First-principles data

HSE06 gives C5H5O2N3 [No. 11] a theoretical smallest direct gap of 5.34 eV and a theoretical E_g (with SOC) of 5.23 eV. HSE06 gives C18H34N4NiO14 [No. 2] a theoretical smallest direct gap of 4.18 eV. HSE06 gives InTmSrBr6 [No. 163] (remark: 4f levels left out) a theoretical smallest direct gap of 4.07 eV. HSE06 gives RuMgLi2O4 [No. 10] a theoretical smallest direct gap of 2.26 eV.